tetragonal intermetallic Zr$_{4}$Zn$_{3}$In (space group P4/mmm) was studied in PBEsol, where its bulk resistivity at room temperature equals 29.9 uOhm cm.

Within r²SCAN, trigonal intermetallic Ti$_{5}$W$_{4}$ (space group P$\bar{3}$m1) is found to have a bulk resistivity at room temperature of 61.4 uOhm cm.